r²SCAN gives Ca2MgHg3O6 (C2/m) a longitudinal wave velocity of the polycrystalline aggregate of 4.006 km/s, a polycrystalline transverse sound velocity of 1.715 km/s and a Debye temperature derived from elastic moduli of 229.8 K.